Calculated properties

Within ωB97M-V//r2SCAN+rVV10, the reaction TiH3* + F* → Ti vacancy + TiH3F(g) at a top Ti atom (originally bonded to 4 O and 2 F) on fluorinated anatase TiO2(101), with 10.3 F per nm² (1.16 nm² cell) (remark: not checked against measurements; a state may be metastable) is found to have a desorption energy (E_des) of the etch product of 3.46 eV.
A Mo atom (in C8H19MoN2S; bonded to 2 N and S, and to O of the surface) of the adsorbed product of the step O-Mo(NtBu)2(NMe2)* + H2S → O-Mo(NtBu)2(SH)* + HNMe2 (earlier: Mo(NtBu)2(NMe2)2 binds at O-H and loses NMe2 as HNMe2) on α-cristobalite SiO2 (101) with silanol number α_OH = 4.9 nm⁻² (single silanols) (surface concentration Γ = 0.61 nm⁻²) was studied in PBEsol ΔSCF on r2SCAN+rVV10 geometries (remark: not checked against measurements; the product may have lower forms; less sure for a transition metal in a compound), where its core-level Mo 3d5/2 binding-energy shift (relative to Mo bonded to 4 N in gaseous Mo(NtBu)2(NMe2)2) equals 1.04 eV.
Within r2SCAN on r2SCAN+rVV10 geometries, a surface Ge atom (bonded to H and 2 Ge, and to In of the adsorbate; 0.1 Å above the adsorbate-free surface's top heavy atom) beside reacted InCl3 (inserted into a surface Ge-Si bond) on Si0.5Ge0.5(100)-(2×1) with the dangling bond of every dimer atom saturated by one H (surface concentration Γ = 0.82 nm⁻²) (remark: one random arrangement of the alloy; other products may be lower) is found to have a Ge Bader charge (ground state) of 0.18 e and a q_Bader(Ge) with the core hole (hole charge included) of -0.07 e.
Within DFT-r2SCAN, a Zn atom (bonded to 4 O; 3.84 Å from the defect) at an O vacancy holding one H (charge -1; as H on metal; the missing O was bonded to 1 In, 1 Ga and 1 Zn; nearest metals Ga at 1.8 Å, Zn at 2.5 Å, In at 2.6 Å, Zn at 3.0 Å and In at 3.5 Å) in amorphous In-Ga-Zn oxide (In:Ga:Zn = 4:2:3) (remark: not checked against measurements; a learned potential made the glass; it may ionize in a larger cell; metals trap two of the electrons, and in HSE06 such forms are almost never as stable as charge +1; without the cell's charged background, about 0.2 eV higher per unit of positive charge; with the core hole its sign may differ) is found to have a Zn 1s XPS binding energy shift (initial-state approximation) referenced to the mean of all Zn sites in the defect-free film of -0.02 eV and a ΔE_B(Zn 1s, initial state) with respect to the same site in the defect-free cell of -0.10 eV.
Within r2SCAN with HSE06 band edges, the point defect B_{P} in cubic AlP (optimal growth conditions for doping, B at -0.13 eV and P at -1.49 eV on a chemical-potential scale where the pure elements are 0) (remark: not checked against measurements) is found to have an energy of formation for net charge +2 with the electron chemical potential at the VBM of 3.44 eV and an energy of formation for net charge +1 with the electron chemical potential at the VBM of 2.91 eV.
Within DFT-HSE06, the point defect Y_{Al} in Al2SbAs (No. 115) (atomically ordered alloy, each species in equilibrium with its pure elemental phase) (remark: a hybrid suits this metal reservoir poorly; not checked against measurements) is found to have a midgap formation energy of -0.34 eV, an energetically most favorable charge state, Fermi level halfway between VBM and CBM of 0.00 e and an energy of formation for net charge 0 with the electron chemical potential at the VBM of -0.34 eV.
a near-interface Si dangling bond with three O back-bonds at SiO2/Si-strained Si0.5Ge0.5(001) (3.6 Å into the amorphous SiO2 from interface 2, total charge 0, reaction: Si-H + NH3 → Si-NH2 + H2) was studied in HSE06 + transition-state theory with a kT/h prefactor (remark: one path at one site in one model; an end point may not be fully relaxed; the reactants have a lower arrangement; not checked against measurements), where its log10 of the ZPE-corrected forward rate constant in s⁻¹ at 125 °C equals -2.4 and its log10 of the ZPE-corrected forward rate constant in s⁻¹ at 400 °C equals 4.1.
A C atom (bonded to 3 H and C; one of 6 alike) of intact adsorbed Mo(NtBu)2(NMe2)2 on hydroxylated monoclinic HfO2(-111) surface (2.3 terminal OH/nm², 2.3 bridging OH/nm²) (surface concentration Γ = 0.57 nm⁻²) was studied in r2SCAN ΔSCF on r2SCAN+rVV10 geometries (remark: its lab check passed, but had no case like this), where its BE(C 1s) relative to E_vac of the surface prior to adsorption (single-line experimental calibration) equals 289.79 eV.